First-principles data

At the B2GP-PLYP-D3(BJ)//ωB97X-D3(BJ) level, the gas-phase dissociative ionization e⁻ + Mo(CO)5(CNMe) → Mo(CO)5⁺ + CNMe + 2 e⁻ (CNMe: methyl isocyanide) (remark: not checked against measurements) shows a thermodynamic energy threshold E_thr at 0 K of 10.41 eV.

At the B2GP-PLYP-D3(BJ)//ωB97X-D3(BJ) level, the gas-phase dissociative ionization e⁻ + WF5(SMe) → WF5 + SMe⁺ + 2 e⁻ (remark: not checked against measurements) shows a thermodynamic energy threshold E_thr at 0 K of 11.62 eV.

According to B2GP-PLYP-D3(BJ)//ωB97X-D3(BJ), the gas-phase ion-pair formation e⁻ + AlMe2(NMe3) → AlMe2⁻ + NMe3⁺ + e⁻ (remark: not checked against measurements) has a thermodynamic energy threshold E_thr at 0 K of 7.91 eV.

According to r2SCAN-D4//ωB97X-D3(BJ), the gas-phase ion-pair formation e⁻ + InH3(C2H4) → InH3⁻ + C2H4⁺ + e⁻ (remark: not checked against measurements) has a thermodynamic energy threshold E_thr at 0 K of 9.87 eV.

At the B2GP-PLYP-D3(BJ)//ωB97X-D3(BJ) level, the gas-phase dissociative ionization e⁻ + Ir(MeCp)(CO) → Ir(MeCp)⁺ + CO + 2 e⁻ (remark: not checked against measurements; a ground state's spin is unsure) shows a thermodynamic energy threshold E_thr at 0 K of 9.28 eV.

At the CCSD(T)//ωB97X-D3(BJ) level, the gas-phase ion-pair formation e⁻ + TeMe(CF3) → TeMe⁺ + CF3⁻ + e⁻ (remark: not checked against measurements) shows a thermodynamic energy threshold E_thr at 0 K of 8.81 eV.

According to CCSD(T)//ωB97X-D3(BJ), gas-phase SiF2(OH)⁺ production via e⁻ + SiF2(OH)2 → SiF2(OH)⁺ + OH + 2e⁻ (remark: not checked against measurements) has a thermodynamic energy threshold E_thr at 0 K of 14.18 eV.

At the B2GP-PLYP-D3(BJ)//ωB97X-D3(BJ) level, the gas-phase ion-pair formation e⁻ + NiOF → NiF⁺ + O⁻ + e⁻ (remark: not checked against measurements) shows a thermodynamic energy threshold E_thr at 0 K of 12.16 eV.

At the ωB97M-V//ωB97X-D3(BJ) level, the reaction CdCl2(g) + e⁻ → CdCl⁻(g) + Cl(g) (remark: not checked against measurements) shows a thermodynamic energy threshold E_thr at 0 K of 1.66 eV.

At the CCSD(T)//ωB97X-D3(BJ) level, the gas-phase DEA channel Si(SiH3)Cl + e⁻ → SiCl⁻ + SiH3 (remark: not checked against measurements) shows a thermodynamic energy threshold E_thr at 0 K of 1.19 eV.

At the PBE0-D3(BJ)//ωB97X-D3(BJ) level, the gas-phase electron-impact dissociative ionization GeCl(OH)2 + e⁻ → Cl⁺ + Ge(OH)2 + 2e⁻ (remark: not checked against measurements) shows a thermodynamic energy threshold E_thr at 0 K of 14.94 eV.

According to PBE0-D3(BJ)//ωB97X-D3(BJ), electron-impact cracking of HCOF gas to HCO⁺ + F + 2e⁻ (remark: not checked against measurements) has a thermodynamic energy threshold E_thr at 0 K of 13.51 eV.

According to CCSD(T)//ωB97X-D3(BJ), dissociative electron attachment to gas-phase SnH2(NH3) giving SnH(NH3)⁻ (a weakly bound complex of fragments) + H (remark: not checked against measurements) has a thermodynamic energy threshold E_thr at 0 K of 2.00 eV.

At the r2SCAN-D4//ωB97X-D3(BJ) level, the gas-phase dissociative ionization e⁻ + MoCl2Br → MoClBr⁺ + Cl + 2 e⁻ (remark: not checked against measurements) shows a thermodynamic energy threshold E_thr at 0 K of 12.44 eV.

According to CCSD(T)//ωB97X-D3(BJ), the gas-phase dissociative ionization e⁻ + BMe2(NEtMe) → BMe2 + NEtMe⁺ (rearranged) + 2 e⁻ (remark: not checked against measurements) has a thermodynamic energy threshold E_thr at 0 K of 10.54 eV.

At the PBE0-D3(BJ)//ωB97X-D3(BJ) level, the gas-phase ion-pair formation e⁻ + GeF4(thf) → GeF4⁻ + THF⁺ + e⁻ (thf: tetrahydrofuran) (remark: not checked against measurements) shows a thermodynamic energy threshold E_thr at 0 K of 8.09 eV.

At the PBE0-D3(BJ)//ωB97X-D3(BJ) level, the gas-phase DEA reaction AsH2(NH2) + e⁻ → AsH(NH2) + H⁻ (remark: not checked against measurements) shows a thermodynamic energy threshold E_thr at 0 K of 2.20 eV.

At the B2GP-PLYP-D3(BJ)//ωB97X-D3(BJ) level, the gas-phase dissociative electron attachment e⁻ + CrO2Br → CrOBr + O⁻ (remark: not checked against measurements; the double hybrid and the other functionals disagree; spin-contaminated) shows a thermodynamic energy threshold E_thr at 0 K of 4.37 eV.

At the B2GP-PLYP-D3(BJ)//ωB97X-D3(BJ) level, the gas-phase dissociative ionization e⁻ + TaClBr2 → TaClBr + Br⁺ + 2 e⁻ (remark: not checked against measurements; a ground state's spin is unsure) shows a thermodynamic energy threshold E_thr at 0 K of 15.81 eV.

According to ωB97M-V//ωB97X-D3(BJ), the gas-phase ion-pair formation e⁻ + GeF4(thf) → GeF3(thf)⁺ + F⁻ + e⁻ (thf: tetrahydrofuran) (remark: not checked against measurements) has a thermodynamic energy threshold E_thr at 0 K of 8.57 eV.

According to PBE0-D3(BJ)//ωB97X-D3(BJ), the gas-phase dissociative ionization e⁻ + CH2NH2 → NH2CH⁺ + H + 2 e⁻ (parent molecule: aminomethyl radical) (remark: not checked against measurements) has a thermodynamic energy threshold E_thr at 0 K of 11.29 eV.

According to B2GP-PLYP-D3(BJ)//ωB97X-D3(BJ), the reaction TaCl3(OH)(g) + e⁻ → TaCl2(OH)⁻(g) + Cl(g) (remark: not checked against measurements) has a thermodynamic energy threshold E_thr at 0 K of 3.34 eV.

According to r2SCAN-D4//ωB97X-D3(BJ), the gas-phase ion-pair formation e⁻ + BCl3(thf) → BCl2(thf)⁺ + Cl⁻ + e⁻ (thf: tetrahydrofuran) (remark: not checked against measurements) has a thermodynamic energy threshold E_thr at 0 K of 6.23 eV.

According to r2SCAN-D4//ωB97X-D3(BJ), the gas-phase dissociative electron attachment e⁻ + HfHF2 → HfHF⁻ + F (remark: not checked against measurements) has a thermodynamic energy threshold E_thr at 0 K of 6.47 eV.

According to ωB97M-V//ωB97X-D3(BJ), the gas-phase dissociative ionization e⁻ + InMe2(OSiMe3) → InMe2⁺ + OSiMe3 + 2 e⁻ (remark: not checked against measurements) has a thermodynamic energy threshold E_thr at 0 K of 10.03 eV.

According to PBE0-D3(BJ)//ωB97X-D3(BJ), the gas-phase dissociative ionization e⁻ + B(CH2Ph)Cl2 → B(CH2Ph)Cl⁺ (rearranged) + Cl + 2 e⁻ (remark: not checked against measurements) has a thermodynamic energy threshold E_thr at 0 K of 11.34 eV.

At the r2SCAN-D4//ωB97X-D3(BJ) level, the gas-phase dissociative ionization e⁻ + AlH(NMe3) → Al(NMe3) + H⁺ + 2 e⁻ (remark: not checked against measurements) shows a thermodynamic energy threshold E_thr at 0 K of 16.60 eV.

According to B2GP-PLYP-D3(BJ)//ωB97X-D3(BJ), the gas-phase ion-pair formation e⁻ + GeEtCl2 → GeEtCl⁺ + Cl⁻ + e⁻ (remark: not checked against measurements) has a thermodynamic energy threshold E_thr at 0 K of 7.60 eV.

According to CCSD(T)//ωB97X-D3(BJ), the gas-phase ion-pair formation e⁻ + GaCl(NH3) → Ga(NH3)⁺ + Cl⁻ + e⁻ (remark: not checked against measurements) has a thermodynamic energy threshold E_thr at 0 K of 6.21 eV.

At the B2GP-PLYP-D3(BJ)//ωB97X-D3(BJ) level, the gas-phase dissociative electron attachment e⁻ + allyl → C2H3⁻ + CH2 (parent molecule: allyl radical) (remark: not checked against measurements) shows a thermodynamic energy threshold E_thr at 0 K of 4.66 eV.

According to PBE0-D3(BJ)//ωB97X-D3(BJ), the gas-phase dissociative ionization e⁻ + GeMe(SiH3) → Ge(SiH3) + CH3⁺ + 2 e⁻ (remark: not checked against measurements) has a thermodynamic energy threshold E_thr at 0 K of 12.59 eV.

According to CCSD(T)//ωB97X-D3(BJ), the gas-phase dissociative ionization e⁻ + SeCl(NMe2) → SeCl + NMe2⁺ + 2 e⁻ (remark: not checked against measurements; a ground state's spin is unsure; the ion is taken intact, though it has a lower isomer) has a thermodynamic energy threshold E_thr at 0 K of 11.34 eV.